HISS gives the (110) surface of LaCN2F (space group P21/m) (6.3 Å film) (remark: doubtful: the cells may differ in a second way, such as a distortion that only some of them made, so their differences needn't come from the stated change) an electron affinity of 1.3 eV.
DFT-HSE06 gives the (11-20) surface plane of SrCaNCl (space group R3m) (film thickness 7.5 Å) an electron affinity of 1.3 eV.
DFT-PBEsol gives the (100) surface plane of ordered Ba0.2Ca0.8Te (space group C2/m) (film thickness 13.1 Å) an electron affinity of 3.7 eV.
DFT-HSE06 gives the (110) surface plane of CaBiO2I (space group Cmcm) (film thickness 10.5 Å) an electron affinity of 1.9 eV.
DFT-r2SCAN predicts that the (100) surface of Cd4AsSe2I (space group I-42m) (12.4 Å film) has an electron affinity of 3.9 eV.
DFT (LDA) predicts that the (110) surface of BaSrAgBi (space group F-43m) (11.5 Å film) has an electron affinity of 3.1 eV.
rVV10 gives a sheet of TlNbOBr4 (space group C2) (2-layer stack) an electron affinity of 5.6 eV.
HISS predicts that the (11-20) surface plane of InAl4P4As (space group R3m) (film thickness 7.9 Å) has an electron affinity of 4.0 eV.
TASK predicts that the (100) surface plane of imiterite Ag2HgS2 (film thickness 11.6 Å) has an electron affinity of 4.0 eV.
DFT-r2SCAN predicts that a sheet of HfZrS2Te2 has an electron affinity of 4.9 eV.
DFT-r2SCAN gives the (11-20) surface plane of Na4AgI5 (space group R-3m) (film thickness 8.9 Å) an electron affinity of 2.3 eV.
DFT-PBEsol gives the (010) surface plane of InAl3P2As2 (space group Cm) (film thickness 10.0 Å) an electron affinity of 4.6 eV.